Calculated properties

- rhombohedral Al₆Ge₅ (space group R3̄c), (101̄1) face, Al termination above Al and Ge: r2SCAN meta-GGA isotropic surface stress f (tensile positive) 0.0 N/m
- B2 IrY (space group Pm3̄m), (100) face, a half-occupied layer of Ir termination above Y: r2SCAN meta-GGA isotropic surface stress f (tensile positive) 0.1 N/m
- tetragonal InIr₂Nb₂Sb (space group I4̄2d), (001) face, a half-occupied layer of Ir termination above Nb₂InSb: r2SCAN meta-GGA isotropic surface stress f (tensile positive) 1.5 N/m
- PdCrSbO6 (space group P42nm), (100) surface, ending in 3 O over PdCrSb: r2SCAN+U isotropic surface stress f (tensile positive) 2.0 N/m
- monoclinic hexaindium heptasulfide (space group P2₁/m), (101) face, a half-occupied layer of In termination above S: r2SCAN meta-GGA isotropic surface stress f (tensile positive) 0.3 N/m
- monoclinic Ge₃SbSe₆ (space group P2₁/m), (101̄) face, Se termination above Ge: r2SCAN+rVV10 isotropic surface stress f (tensile positive) 0.7 N/m
- orthorhombic RuTbB₂ (space group Pnma), (101) face, Tb₂Ru termination above 2 B: r2SCAN meta-GGA isotropic surface stress f (tensile positive) 2.5 N/m
- cubic Ga₂Ti₆C (space group Fm3̄m), (110) face, a half-occupied layer of Ti termination above Ti₂Ga₂C: r2SCAN meta-GGA isotropic surface stress f (tensile positive) 1.2 N/m
- ZnGeN2 (space group I-42d), (101) surface, ending in half a plane of N over Zn: r2SCAN meta-GGA isotropic surface stress f (tensile positive) 1.0 N/m
- trigonal AgPdBa₆ (space group P3̄1c), (101̄0) face, Ba₄Ag termination above Ba₄Pd₂: r2SCAN meta-GGA isotropic surface stress f (tensile positive) 0.2 N/m
- Ba2CuTeO6 (space group P-1), (010) surface, ending in Ba over O: r2SCAN meta-GGA isotropic surface stress f (tensile positive) 0.7 N/m
- Sc(NH3)Br3 (space group P-1), (010) surface, ending in Br over Br: r2SCAN+rVV10 isotropic surface stress f (tensile positive) 0.2 N/m
- monoclinic NiFe (space group C2/m), (100) face, NiFe termination above NiFe: r2SCAN meta-GGA isotropic surface stress f (tensile positive) 2.2 N/m
- orthorhombic Zn₄Y₃Si₄ (space group Immm), (010) face, Zn4Y3Si4 termination above Zn4Y3Si4: r2SCAN meta-GGA isotropic surface stress f (tensile positive) 1.7 N/m
- B1 scandium(III) nitride, (100) face, ScN termination above ScN: r2SCAN meta-GGA isotropic surface stress f (tensile positive) 3.1 N/m
- B2 ruthenium monoaluminide, (110) face, RuAl termination above RuAl: r2SCAN meta-GGA isotropic surface stress f (tensile positive) 3.3 N/m
- orthorhombic MnYGe (space group Pnma), (001) face, a half-occupied layer of Mn termination above a half-occupied layer of Mn and Ge: r2SCAN meta-GGA isotropic surface stress f (tensile positive) 0.3 N/m
- monoclinic GaCo₄Y₄ (space group C2/m), (010) face, GaCo4Y4 termination above GaCo4Y4: r2SCAN meta-GGA isotropic surface stress f (tensile positive) 1.1 N/m
- orthorhombic NiTaP (space group Pnma), (001) face, Ta termination above P: r2SCAN meta-GGA isotropic surface stress f (tensile positive) 3.1 N/m
- orthorhombic Nb₇B₄C₄ (space group Immm), (101) face, B termination above Nb and C: r2SCAN meta-GGA isotropic surface stress f (tensile positive) 1.0 N/m
- monoclinic Sn₂PtSr₂ (space group C2/m), (001) face, SrSn termination above Sr: r2SCAN meta-GGA isotropic surface stress f (tensile positive) 0.5 N/m
- rhombohedral Bi₃Sn (space group R3̄m), (112̄0) face, a half-occupied layer of SnBi termination above 2 Bi: r2SCAN+rVV10 isotropic surface stress f (tensile positive) 0.7 N/m
- Bi3O2Se3 (space group I4/mmm), (100) surface, ending in Bi3O2Se3 over Bi3O2Se3: r2SCAN+rVV10 isotropic surface stress f (tensile positive) 0.8 N/m
- tetragonal Cu₃Y₂Ca (space group P4/mmm), (001) face, a half-occupied layer of Ca termination above Cu: r2SCAN meta-GGA isotropic surface stress f (tensile positive) 0.3 N/m
- tetragonal VZrO₄ (space group I4₁/a), (001) face, 2 O termination above ZrV: r2SCAN+U isotropic surface stress f (tensile positive) 2.9 N/m
- monoclinic IrY₂Si₂ (space group C2/m), (001) face, Y termination above Si: r2SCAN meta-GGA isotropic surface stress f (tensile positive) 1.3 N/m
- tetragonal V₂TaO₆ (space group P4₂/mnm), (001) face, VO₂ termination above TaO₂: r2SCAN meta-GGA isotropic surface stress f (tensile positive) 0.1 N/m
- tetragonal Ag₃RuSc₂ (space group P4/mmm), (101) face, ScAg termination above RuAg: r2SCAN meta-GGA isotropic surface stress f (tensile positive) 2.0 N/m
- Co2B (space group Pnma), (001) surface, ending in Co over B: r2SCAN meta-GGA isotropic surface stress f (tensile positive) 2.0 N/m
- orthorhombic PdLaAs₂ (space group Cmcm), (110) face, La termination above As: r2SCAN meta-GGA isotropic surface stress f (tensile positive) 1.9 N/m
- anosovite-type tritantalum pentanitride, (001) face, a half-occupied layer of TaN termination above N: r2SCAN meta-GGA isotropic surface stress f (tensile positive) 0.7 N/m
- Sc2Nb3Si4 (space group Pnma), (001) surface, ending in Sc2Nb2 over Si: r2SCAN meta-GGA isotropic surface stress f (tensile positive) 1.1 N/m